Computed values

Si-Si bond cleavage in Si(SiH$_{3}$)$_{2}$F-SiH$_{3}$ (a cluster model of silicon) by NH$_{2}$O⁻ in aqueous solution, with 3 extra explicit water molecules and 1 M etchant, via an associative route; ωB97M-V/C-PCM//B3LYP-D4 (remark: this method missed its lab check); ΔG(separated reactants → product complex) at 25 °C -134.1 kJ mol⁻¹
aqueous Si–Si bond cleavage in SiH(SiH$_{3}$)(OH)-SiH$_{3}$ (a cluster model of silicon) by H2O with the assistance of NH$_{3}$, with 3 extra explicit water molecules and 1 M etchant, via an associative route; ωB97M-V/SMD//B3LYP-D4 (remark: this method missed its lab check); ΔG(separated reactants → product complex) at 25 °C -71.9 kJ mol⁻¹
reaction of HF with Ge(OH)$_{3}$–OSiH$_{3}$ (model compound for oxidized SiGe) that cleaves the Ge–O linkage in aqueous solution, no extra explicit waters, [etchant] = 1 mol/L, by an associative mechanism; ωB97M-V/SMD//B3LYP-D4 (remark: this method missed its lab check); ΔG(separated reactants → product complex) at 25 °C 4.7 kJ mol⁻¹
the aqueous cleavage of the Si-Si bond of SiH2(OH)-SiH3 (a cluster model of silicon) by NH2O⁻, 3 further explicit waters, etchant at 1 mol/L, associative path; r2SCAN-D4/SMD//B3LYP-D4 (remark: this method missed its lab check); ΔG(separated reactants → product complex) at 25 °C -100.4 kJ mol⁻¹
GeF$_{3}$-NHGe(OH)$_{3}$ + HF/H$_{3}$O⁺ reaction (aq, Ge–N cleavage, cluster model of oxidized Ge nitride surface), associative reaction path, 1 M etchant as a preformed complex, 3 added explicit waters; PBE0-D3(BJ)/SMD//B3LYP-D4 (remark: this method missed its lab check); ΔG(separated reactants → product complex) at 25 °C -60.9 kJ mol⁻¹
cleavage of the Ge–O bond by aqueous F⁻ in the Ge(OGeH$_{3}$)$_{2}$(OH)-OGeH$_{3}$ cluster model of GeO$_{2}$, with 3 extra explicit water molecules and 1 M etchant, via an associative route; r2SCAN-D4/SMD//B3LYP-D4 (remark: this method missed its lab check); ΔG(separated reactants → product complex) at 25 °C 11.3 kJ mol⁻¹
the aqueous cleavage of the Sn-O bond of Sn(OH)F2-OSn(OH)3 (a cluster model of SnO2) by HF2⁻, 3 further explicit waters, etchant at 1 mol/L, a path on which the metal first binds the new group; r2SCAN-D4/SMD//B3LYP-D4 (remark: this method missed its lab check; includes the metal's uptake of water; the metal may hold too few waters; forms with a further bridge, which can be much lower, were left out); ΔG(separated reactants → product complex) at 25 °C -194.8 kJ mol⁻¹
aqueous-phase scission of the germanium–oxygen bond in Ge(OGeH$_{3}$)(OH)$_{2}$-OGeH$_{3}$ (a molecular model for GeO$_{2}$) by the HF$_{2}$⁻ ion, with 3 extra explicit water molecules and 1 M etchant, via an associative route; ωB97M-V/SMD//B3LYP-D4 (remark: this method missed its lab check); ΔG(separated reactants → product complex) at 25 °C -9.7 kJ mol⁻¹
aqueous cleavage of the Si-Si bond of SiH(OH)-SiH2 in the ring SiH(OH)(SiH2)5 (a cluster model of amorphous silicon) by HF, with 3 extra explicit water molecules and 1 M etchant, via an associative route; LC-ωPBE-D3(BJ)/SMD//B3LYP-D4 (remark: this method missed its lab check); ΔG(separated reactants → product complex) at 25 °C -73.2 kJ mol⁻¹
the aqueous cleavage of the Zn-O bond of Zn(OH)(H2O)2-OSn(OH)3 (a cluster model of an oxide of In, Ga, Zn or Sn, such as IGZO or ITO) by HF with H3O⁺, 3 further explicit waters, etchant at 1 mol/L, its parts already together, a path on which the metal first binds the new group; r2SCAN-D4/SMD//B3LYP-D4 (remark: this method missed its lab check; includes the metal's uptake of water; the metal may hold too few waters; forms with a further bridge, which can be much lower, were left out); ΔG(separated reactants → product complex) at 25 °C -147.1 kJ mol⁻¹
combined attack of H$_{3}$PO$_{4}$(aq) and H$_{3}$O⁺(aq) that cleaves the Si–N bond in silicon nitride modeled as the cluster Si(NHSiH$_{3}$)$_{3}$-NH$_{2}$, associative reaction path, 1 M etchant as a preformed complex, 3 added explicit waters; ωB97M-V/SMD//B3LYP-D4 (remark: this method missed its lab check); ΔG(separated reactants → product complex) at 25 °C -85.9 kJ mol⁻¹
aqueous cleavage of the Si-B bond of SiF3-BH3⁻ (a cluster model of boron-doped silicon) by water, neat H₂O, associative path, 3 added explicit H₂O; DLPNO-CCSD(T)/CBS//B3LYP-D4 plus ωB97M-V/SMD solvation (remark: this method missed its lab check); ΔG(separated reactants → product complex) at 25 °C -31.4 kJ mol⁻¹
the aqueous cleavage of the Si-N bond of Si(OSiH3)3-NHSiH3 (a cluster model of silicon oxynitride) by H2F3⁻, 3 further explicit waters, etchant at 1 mol/L, associative path; PBE0-D3(BJ)/SMD//B3LYP-D4 (remark: this method missed its lab check); ΔG(separated reactants → product complex) at 25 °C -6.9 kJ mol⁻¹